Computed values

crystal; space group; case; measured; theory; average high-frequency dielectric constant; n∞ (orientational average); linear birefringence (e-ray index minus o-ray index)
dimagnesium silicate; P3̄m1, no. 164; +1% biaxial strain parallel to (0001); "unstrained Mg2SiO4 (forsterite): refractive index 1.67 (at 589 nm, single value for birefringent crystal); unstrained Mg2SiO4 (forsterite, Pnma): size of the birefringence 0.035 (at 589 nm)"; AM05; 2.805; 1.675; 0.021